DFT results

compound & symmetry & case & theory & result \\
\hline
2H-SnS2 & P-3m1, #164 & (0001) biaxial strain, ε_∥ = -2.4%, ε_⊥ = 0 & PBE+D3 & E_strain 14.52 meV per atom; direction-averaged in-plane stress σ_ip (positive for tension) -4.143 GPa \\
CoNiAl2 & P21 & at 3 GPa & r2SCAN+rVV10 & density of states N(E) averaged over approximately E_F ± 0.2 eV 0.724 states/eV per atom \\
ordered Ge0.25Si0.75O2 & Immm, #71 & under uniaxial strain of -3% in the [010] direction & PBEsol & distance from silicon to the furthest atom in its first coordination sphere 1.853 Å; mean strain normal to the load axis 0.387 % \\
Au2GaAlS4 & I-4 & - & PBE & calculated minimum direct band gap 0.295 eV \\
AlB7N8 & Cm, #8 & - & PBE & volume per atom 6.5 Å^3/atom \\
SnMn3N & R-3m, #166 & under biaxial strain of +0.5% in the (0001) plane & PBE & out-of-plane strain ε_⊥ for the (0001) orientation -0.261 % \\
Cu2CN2 & I4/mmm, #139 & under biaxial strain of -2.25% in the (100) plane & vdW-DF-cx & calculated minimum direct band gap 1.543 eV \\
ordered MgS0.6Se0.4 & I-4m2, #119 & - & LDA & calculated band gap E_g 2.52 eV \\